At the PET-MAD-S 1.6 (machine-learned potential) level, ZrTa2Nb3N6 (C2/m) (at 12 GPa) shows a volume of 11 Å3/atom.

At the PBE+U level, LiCaCoF6 (Cc) shows a total magnetic moment per atom of 0.4 Bohr magnetons per atom.